Computed values

When aqueous [Sn(C2H6O7P2)(OH)(H2O)]⁻ (distorted seesaw, singlet, ligand bound by 2 phosphoryl O, protonated at alcohol O and phosphoryl O ×2; ligand, in any protonation state: 1-hydroxyethane-1,1-diphosphonate) is calculated with B3LYP-D4/C-PCM with no outer waters, the highest harmonic wavenumber is 3834 cm-1.
When [Ru(C2H8N2)2(OH)(H2O)]2+ (solvent: water) (octahedral, doublet, ligand bound by 4 amine N; ligand, in any protonation state: ethylenediamine) is calculated with B3LYP-D4/C-PCM with no outer waters, the highest harmonic wavenumber is 3811 cm-1.
When [WO(C2O4)(OH)(H2O)2] in water (distorted octahedral, doublet, ligand bound by 2 carboxyl O; ligand, in any protonation state: oxalate) is calculated with B3LYP-D4/C-PCM with no outer waters, the highest harmonic wavenumber is 3821 cm-1.
When [WO3(C9H6NO)(OH)]²⁻(aq) (distorted octahedral, singlet, ligand bound by 1 phenolic O and 1 ring N; ligand, in any protonation state: 8-hydroxyquinolinate) is calculated with B3LYP-D4/C-PCM with no outer waters, the highest harmonic wavenumber is 3823 cm-1.
We ran B3LYP-D4/C-PCM with no outer waters on [TeF5(OH)]²⁻(aq) (distorted octahedral, S = 0) and found that its highest harmonic wavenumber is 3730 cm-1.
We ran B3LYP-D4/C-PCM with no outer waters on aqueous [Pt(C2H4NO2)(OH)3(H2O)] (octahedral, singlet, ligand bound by 1 amine N and 1 carboxyl O; ligand, in any protonation state: glycinate) and found that its highest harmonic wavenumber is 3761 cm-1.